Simulation summary

S substituting for Co at the coincidence interface of Si-terminated CoSi2(111) with bcc Ta(110), one impurity atom per 1.22 nm², near-coincidence match of 5:8 surface cells, in-plane rotation 24.7°, misfit accommodated by straining the tantalum 0.5% and -1.5% | PBEsol (remark: the same calculation in r2SCAN missed its lab check; an idealized interface, with no sites tried inside the Ta; the conductor would break within itself first) | solute-induced change in the work of separation per solute atom in the Rice-Wang model, solute on the CoSi2 side after fracture (negative = embrittling): -1.67 eV
Sn on the Ti site at the (011) twin boundary in C54 TiSi2, 1 solute atom per 1.13 nm², axes chosen with a < b < c | r2SCAN (remark: not checked against measurements; the fracture surfaces are metastable) | Rice-Wang embrittlement energy per solute atom, signed negative for embrittlers and positive for cohesion enhancers, solute not redistributed after cleavage: -3.15 eV | Δ(2γ_int), solute left at its as-cleaved site: -0.45 J m-2 | free-surface segregation energy ΔE_seg^FS in TiSi2, relative to the solute on a substitutional bulk site, with the solute where cleavage leaves it (negative = segregation favored): -4.10 eV
Al at the Σ3 (110) twist grain boundary in bcc Mo, one solute atom per 0.84 nm² | RPBE (remark: only its sign in r2SCAN was checked against measurements) | solute-induced change in the work of separation per solute atom in the Rice-Wang model, lowest-energy site on either fracture surface (negative = embrittling): -0.75 eV
B-for-Si substitution at the (211) twin boundary in C11b MoSi2, A = 0.85 nm² per solute | r2SCAN (remark: not checked against measurements) | solute-induced change in the work of separation per solute atom in the Rice-Wang model, lowest-energy site on either fracture surface (negative = embrittling): 0.41 eV | solute-induced change in work of separation, with the solute at its most stable site on either fracture surface: 0.08 J m-2 | free-surface segregation energy ΔE_seg^FS in MoSi2, relative to the solute on a substitutional bulk site, for the most stable site on either fracture surface (negative = segregation favored): -0.68 eV
Ga segregated at the Σ5 (310)[001] symmetric tilt grain boundary in fcc Cu, A = 0.81 nm² per solute | r2SCAN (remark: only its sign was checked against measurements) | solute-induced change in the work of separation per solute atom in the Rice-Wang model, lowest-energy site on either fracture surface (negative = embrittling): -0.30 eV | solute-induced change in work of separation, with the solute at its most stable site on either fracture surface: -0.06 J m-2
NiAl (CsCl prototype), Σ5 (310)[001] symmetric tilt GB, W on Al site, A = 0.78 nm² per solute | RPBE (remark: not checked against measurements) | solute-induced change in the work of separation per solute atom in the Rice-Wang model, lowest-energy site on either fracture surface (negative = embrittling): -0.07 eV
Mg segregated at the Σ5 (210)[001] symmetric tilt grain boundary in fcc Rh, A = 0.81 nm² per solute | RPBE (remark: only its sign in r2SCAN was checked against measurements) | solute-induced change in the work of separation per solute atom in the Rice-Wang model, lowest-energy site on either fracture surface (negative = embrittling): -0.51 eV
B-segregated Cu(111)/Ru(0001) coincidence interface, one impurity atom per 0.72 nm², near-coincidence match of 13:12 surface cells, in-plane rotation 16.1°, misfit accommodated by straining the ruthenium -2.7% and -2.7% | RPBE (remark: the same calculation in r2SCAN missed its lab check; an idealized interface, with no sites tried inside the Ru; the conductor would break within itself first) | free-surface minus interface segregation energy per solute atom (Rice-Wang, negative = embrittling), with the solute on the Cu fracture surface: 1.56 eV
Si at the Al/TiN coincidence phase boundary with (111) planes facing each other and Ti-terminated TiN, Γ = 1/0.90 atoms/nm², 13:12 interface supercell, twisted by 16.1°, TiN lattice strained -1.7% and -1.7% | r2SCAN (remark: this method missed its lab check; an idealized interface, with no sites tried inside the TiN; the fracture surfaces are metastable; the conductor would break within itself first) | free-surface minus interface segregation energy per solute atom (Rice-Wang, negative = embrittling), with the solute on the Al fracture surface: 0.38 eV | change in the Griffith work of interfacial separation due to the solute (solute on the Al fracture surface): 0.07 J m-2
interfacial P in the Mo(110)/Ti-TiN(111) coincidence interface (Ti-terminated TiN), Γ = 1/0.98 atoms/nm², 14:13 interface supercell, twisted by 0.8°, TiN lattice strained 0.2% and -2.7% | r2SCAN (remark: this method missed its lab check; an idealized interface, with no sites tried inside the TiN) | solute-induced change in the work of separation per solute atom in the Rice-Wang model, solute on the TiN side after fracture (negative = embrittling): -1.35 eV | shift in the work of separation per unit interface area due to segregation, for cleavage leaving the solute on TiN: -0.22 J m-2
Mo at the coincidence interface of Rh(111) with O-terminated α-quartz SiO2(0001), one solute atom per 0.81 nm², matched at 13:4 surface cells, rotated by 13.9°, SiO2 strained by -1.5% and -1.5% | r2SCAN (remark: this method missed its lab check; an idealized interface, with no sites tried inside the SiO2; the host has moments that may be an artifact; the fracture surfaces are metastable; the bare oxygen-rich face may have a lower form) | free-surface minus interface segregation energy per solute atom (Rice-Wang, negative = embrittling), with the solute on the Rh fracture surface: 0.97 eV | change in the Griffith work of interfacial separation due to the solute (solute on the Rh fracture surface): 0.19 J m-2
Co at the coincidence interface of Cu(111) with C-terminated 3C-SiC(-1-1-1), one solute atom per 0.72 nm², matched at 13:9 surface cells, rotated by 13.9°, SiC strained by -1.4% and -1.4% | RPBE (remark: the same calculation in r2SCAN missed its lab check; an idealized interface, with no sites tried inside the SiC) | free-surface minus interface segregation energy per solute atom (Rice-Wang, negative = embrittling), with the solute on the Cu fracture surface: 0.20 eV
O impurity in the Σ5 (001) twist GB of fcc Ir, A = 0.74 nm² per solute | r2SCAN (remark: only its sign was checked against measurements) | Rice-Wang embrittlement energy per solute atom, signed negative for embrittlers and positive for cohesion enhancers, solute not redistributed after cleavage: -2.00 eV | Δ(2γ_int), solute left at its as-cleaved site: -0.43 J m-2
B at the (20-21)[1-210] symmetric tilt grain boundary in hcp Ru, one solute atom per 0.72 nm² | PBEsol (remark: only its sign in r2SCAN was checked against measurements) | solute-induced change in the work of separation per solute atom in the Rice-Wang model, lowest-energy site on either fracture surface (negative = embrittling): -0.52 eV
Nb-segregated Mo(110)/Ru(0001) coincidence interface, one impurity atom per 1.05 nm², near-coincidence match of 15:16 surface cells, in-plane rotation 24.7°, misfit accommodated by straining the ruthenium 3% and 0.9% | PBEsol (remark: the same calculation in r2SCAN missed its lab check; an idealized interface, with no sites tried inside the Ru) | free-surface minus interface segregation energy per solute atom (Rice-Wang, negative = embrittling), with the solute on the Mo fracture surface: -0.07 eV
Cl at the Cu/TiN coincidence phase boundary with (111) planes facing each other and N-terminated TiN, Γ = 1/0.66 atoms/nm², 4:3 interface supercell, twisted by 30°, TiN lattice strained -2.4% and -2.4% | RPBE (remark: the same calculation in r2SCAN missed its lab check; an idealized interface, with no sites tried inside the TiN) | free-surface minus interface segregation energy per solute atom (Rice-Wang, negative = embrittling), with the solute on the Cu fracture surface: -2.90 eV